Computed values

InAlSe2Te [Cm], +1.5% uniaxial strain along [100]; PBE+D3(BJ); atomic volume 25.7 A^3/atom